compound & space group & system & theory & mean NN distance [angstrom] & film thickness t from the outermost nuclear positions [angstrom] & minimum nearest-neighbour distance [angstrom] \\
\hline
(110) FePt$_{5}$ surface & No. 123 & t$_{film}$ = 7.7 Å & PBEsol & 2.648 & 5.779 & 2.558 \\